At the r2SCAN+rVV10 level, a neutral Va_Te center in Cd3BeTe4 (space group P-43m) shows a change of the net moment by a vacancy of 0.00 μB.
At the r2SCAN meta-GGA level, Pd3PtGa4 (space group R3) shows a density of 11.13 g/cm³, an energy above competing phases of -4 meV/atom, a cohesive energy of 4.33 eV/atom and a states at Fermi level of 0.24 per eV per atom.
According to r2SCAN meta-GGA, Nb2Ge (space group Pnnm) has a shear modulus of 94 GPa and a Young's modulus of 240 GPa.
According to optB86b-vdW, HfTe2 (space group P6_3mc) has a magnetic moment of 0.0 μB/atom.
At the r2SCAN meta-GGA level, W4BeB4 (space group Cmcm) shows a density of 14.58 g/cm³, a cohesive energy of 7.03 eV/atom and a states at Fermi level of 0.30 per eV per atom.
According to r2SCAN+rVV10, ZrNbTe8 (space group P4/mcc) has a magnetic moment of 0.0 μB/atom.
At the HSE06 hybrid DFT level, BiTeOF7 (space group P2_1) shows a volume of 21 Å³/atom.
According to r2SCAN+rVV10, the Ac2Th (001) surface (space group I4/mmm) has a surface energy of 0.7 J/m2.